Crystal & Space group & System & Functional & Remark & Result \\
\hline
MgCdZnSe3 & Cm & neutral Se-on-Mg antisite, 36-atom cell, from the pure elements & HSE06 & doubtful: it includes the strain energy of another functional's geometry & formation energy 4.52 eV \\
rhombohedral LiCrSe$_{2}$ & R-3m & - & HISS & - & directional harmonic mean hole mass ⟨1/m$_{h}$*⟩⁻¹ 0.508 m_e; maximum atom-resolved spin moment 3.191 μ_B \\
orthorhombic Ca$_{4}$CoNi$_{3}$O$_{4}$ & Fmmm & - & HSE06 & - & calculated bandgap energy 0.00 eV \\
(100)-oriented tetragonal YAuCuSi$_{2}$ surface & I-4m2 & 8.1 Å film & r2SCAN+SOC & doubtful & D(E) averaged from about 0.2 eV below to about 0.2 eV above E$_{F}$ 0.391 states/eV per atom \\
Ag4SiO4 & P42/n & (001) surface, 4.6 Å film & HSE06 & - & mean NN distance 1.860 Å; separation of the film's two opposite outermost atomic planes 4.014 Å; minimum nearest-neighbour distance 1.607 Å \\
Ag5Sn & C2/m & (010) surface, 8.8 Å film & HISS & doubtful: it includes the strain energy of another functional's geometry & surface energy σ 0.83 J/m² \\
TaMoS2Se2 & P2/m & sheet, 2 layers & rev-vdW-DF2 & - & vacuum work function 5.65 eV \\
(001)-oriented orthorhombic Pb$_{2}$CdTe$_{3}$ surface & Immm & 19.9 Å film & r²SCAN & - & calculated bandgap energy 0.42 eV \\